Formula	Case	Method	Remark	net growth per cycle of tungsten at a deposition temperature of 400 °C [atoms/nm²]
W thermal ALD on W(110) with WCl$_{6}$ as the precursor and CH$_{3}$CH(CH$_{3}$)OH as the co-reactant	doses: 10 Pa for 2 s then 100 Pa for 10 s, with 5 s purges	a mean-field microkinetic model on RPBE//rev-vdW-DF2 (worse than guessing on published processes)	this model missed its lab check; etching; that may be false, as this functional puts deposition too far uphill; etching may be this functional's error	-0.33